DFT results

With HSE06, we obtain for a phosphorus dopant on a sulfur site (P_S) in Ag3GeS4 [I-42m] (substitution level 1/16) a D(E) averaged from about 0.4 eV below to about 0.4 eV above E_F of 0.440 states/eV per atom.

With HISS, we obtain for Mg substituting for Zn (next to 3 Pt and 5 Zn) in Ca3Pt4Zn7 [P-1] (1 in 14) a D(E) averaged from about 0.4 eV below to about 0.4 eV above E_F of 0.310 states/eV per atom.

Calculations on an oxygen dopant on a sulfur site (O_S) (site 3 of 5) in ordered SnS1.25Se0.25Te0.5 [Pm] (substitution level 1/10) with rVV10 yield a D(E) averaged from about 0.4 eV below to about 0.4 eV above E_F of 0.365 states/eV per atom.

With r2SCAN, we obtain for a molybdenum dopant on a titanium site (Mo_Ti) in Ni9Ti2Zr [C2/m] (substitution level 1/6) a D(E) averaged from about 0.4 eV below to about 0.4 eV above E_F of 0.431 states/eV per atom.

With r2SCAN, we obtain for CoNi5 [Cmmm] a D(E) averaged from about 0.4 eV below to about 0.4 eV above E_F of 1.059 states/eV per atom, a spin polarization P close to the Fermi level of -75.20 % and a maximum spin magnetic moment on a single atom of 1.986 μB.

Calculations on neutral interstitial yttrium (Y_i) in In2NiY6 [P-62m] (27 atoms/cell) with r2SCAN yield a D(E) averaged from about 0.4 eV below to about 0.4 eV above E_F of 1.093 states/eV per atom.

Calculations on ordered Sn0.25Ge0.625Si0.125 [Pm] with HSE06 yield a D(E) averaged from about 0.4 eV below to about 0.4 eV above E_F of 0.022 states/eV per atom.

With r2SCAN+SOC, we obtain for neutral indium on the yttrium site (In_Y) (8-fold site) in In4ScY3 [P4/mmm] (32 atoms/cell) a D(E) averaged from about 0.4 eV below to about 0.4 eV above E_F of 0.609 states/eV per atom.

Calculations on a neutral carbon monovacancy (v_C) in C2V3 [R-3c] (40 atoms/cell) with mBEEF yield a D(E) averaged from about 0.4 eV below to about 0.4 eV above E_F of 0.547 states/eV per atom.

Calculations on neutral oxygen at an interstitial site (O_i) in C6Ta3WZr2 [P-3m1] (36 atoms/cell) with BEEF-vdW yield a D(E) averaged from about 0.4 eV below to about 0.4 eV above E_F of 0.311 states/eV per atom.

Calculations on Ag substituting for Au in δ-AuSn [P63/mmc] (12.5% Ag) with r2SCAN+SOC yield a D(E) averaged from about 0.4 eV below to about 0.4 eV above E_F of 0.356 states/eV per atom.

With optB88-vdW, we obtain for Ge substituting for As in In2Ga2N3As [P3m1] (1 in 4) a D(E) averaged from about 0.4 eV below to about 0.4 eV above E_F of 0.095 states/eV per atom.

Calculations on a neutral nickel monovacancy (V_Ni) (site 3 of 3) in Al4Ni5Zr [P4/mmm] (40 atoms/cell) with PBEsol yield a D(E) averaged from about 0.4 eV below to about 0.4 eV above E_F of 0.567 states/eV per atom.

Calculations on MgNi6ScTi4 [I4/mmm] with OFR2 yield a D(E) averaged from about 0.4 eV below to about 0.4 eV above E_F of 0.969 states/eV per atom.

With LDA, we obtain for LaAuAl5Ga [P4mm] a D(E) averaged from about 0.4 eV below to about 0.4 eV above E_F of 0.295 states/eV per atom.

Calculations on a neutral tungsten monovacancy (v_W) in B2VW2 [P4/mbm] (30 atoms/cell) with r2SCAN+SOC yield a D(E) averaged from about 0.4 eV below to about 0.4 eV above E_F of 0.386 states/eV per atom.